Simulation summary

## α-Al₂O₃ (R-3c), gallium–vacancy defect pair (Ga_Al–V_Al), charge -1, spin 1, about C1 symmetry, nucleus: Al with 6 O at 1.89 to 1.94 Å, part of the defect, 3.74 Å from the atom with the most spin
HSE06 hybrid DFT results
remark: the isotropic part lacks core polarization
smallest-magnitude principal value of the ²⁷Al hyperfine tensor: 0.23 MHz
principal ²⁷Al hyperfine coupling of second-largest magnitude: -0.55 MHz
²⁷Al principal hyperfine constant Aii (largest in magnitude): -0.68 MHz

## C-type Y₂O₃, aluminum–aluminum defect pair (Al_Y–Al_Y), charge +1, spin 1/2, on the Y site with 6 O at a mean 2.28 Å and the Y site with 6 O at a mean 2.28 Å, about C1 symmetry, nucleus: Al with 5 O at 1.85 to 1.97 Å, part of the defect, 1.97 Å from the atom with the most spin
HSE06 hybrid DFT results
remark: a lower, rearranged state exists; the isotropic part lacks core polarization
smallest-magnitude principal value of the ²⁷Al hyperfine tensor: -19.9 MHz
principal ²⁷Al hyperfine coupling of second-largest magnitude: -22.5 MHz
²⁷Al principal hyperfine constant Aii (largest in magnitude): -22.6 MHz

## wurtzite AlN (P63mc), Ir on Al's site, charge +1, spin 1/2, about C1 symmetry, nucleus: Al with 4 N at 1.88 to 1.92 Å, 3.23 Å from the atom with the most spin
HSE06 hybrid DFT results
remark: the isotropic part lacks core polarization
smallest-magnitude principal value of the ²⁷Al hyperfine tensor: 9.43 MHz
principal ²⁷Al hyperfine coupling of second-largest magnitude: 9.94 MHz
²⁷Al principal hyperfine constant Aii (largest in magnitude): 12.4 MHz

## hexagonal La₂O₃ (P-3m1), aluminum–zirconium defect pair (Al_La–Zr_La), charge 0, spin 1/2, about Cs symmetry, nucleus: Al with 4 O at 1.78 to 1.84 Å, 1 Zr at 3.12 Å and 2 La at 3.23 Å, part of the defect, 3.12 Å from the atom with the most spin
HSE06 hybrid DFT results
remark: this charge is never the stable one; the isotropic part lacks core polarization
smallest-magnitude principal value of the ²⁷Al hyperfine tensor: 42.9 MHz
principal ²⁷Al hyperfine coupling of second-largest magnitude: 43.5 MHz
²⁷Al principal hyperfine constant Aii (largest in magnitude): 45.1 MHz